At the r2SCAN level, Mn6Ni16Si7 (Fm-3m) shows an energy of the lowest plasmon mode of 19.03 eV.
According to r2SCAN, intermetallic Ti2In5 (No. 127) has an energy of the lowest plasmon mode of 13.05 eV and a spectral width of the hyperbolic regime of 0.00 eV.